DFT results

Within r²SCAN+U, MgMn6Nb4O18 (#143) is found to have an E_hull of 71 meV per atom and a density ρ of 4.94 g cm⁻³.
NaGd(SO4)2·H2O (#154) was studied in DFT (r2SCAN), where its density ρ equals 3.71 g cm⁻³.
Within DFT (r2SCAN), MgZnO2 (Pna21) is found to have a stiffness matrix element C11 of 206 GPa, a stiffness matrix element C12 of 115 GPa, a stiffness matrix element C13 of 103 GPa, a stiffness matrix element C22 of 203 GPa, a stiffness matrix element C23 of 102 GPa and a stiffness matrix element C33 of 185 GPa.
Ti5Rh (#65) was studied in DFT (r2SCAN), where its DOS at EF equals 0.86 per eV per atom.